- tungsten(V) oxide in C2/c, -2% isotropic strain within the (001) plane: PET-MAD-S 1.6 (machine-learned potential) volume per atom 11 A^3/atom
- Ta2RuGe2 in P4/mbm: PET-OMat-S (machine-learned potential) C44 86.73 GPa, Poisson's ratio (Voigt–Reuss–Hill average) 0.306, polycrystalline longitudinal elastic wave velocity v_l 4.903 km s⁻¹, transverse wave speed c_T in a polycrystalline solid 2.594 km s⁻¹, Debye temperature Θ_D from the average sound velocity 341.3 K
- Ba1 Cu2 Ge2 Y1 in P-3m1: HSE (remark: doubtful: it includes the strain energy of another functional's geometry) formation energy from the elements -0.6 eV/atom
- Ag1 Au1 Ni6 Zn4 in I4/mmm: r²SCAN theoretical band gap E_g 0.0 eV
- Ag2 Ga1 In2 Sn3 in C222, +2% isotropic strain within the (100) plane: HSE (remark: doubtful: it relaxed to a cell whose proportions differ from the given one's by over 8%) electronic density of states near the Fermi level (within about 0.2 eV) 0.342 states/eV per atom, strain energy 4.015 meV atom⁻¹, average of the two in-plane principal stresses (tension taken as positive) 1.506 GPa
- arsenous chloride in R-3, at p = 8 GPa: GW (G₀W₀@PBE) theoretical band gap E_g 4.6 eV
- Co4 Ni1 Si9 W1 in R3m, under uniaxial strain of -2.4% in the [1-100] direction: MACE-MPA-0 (machine-learned potential) volume per atom 13 A^3/atom
- V2Sn3Se10 in P-3m1, at 4 GPa: rVV10 electronic density of states near the Fermi level (within about 0.4 eV) 0.458 states/eV per atom, spin polarization near the Fermi level 65.75 %, maximum spin magnetic moment on a single atom 1.406 μ_B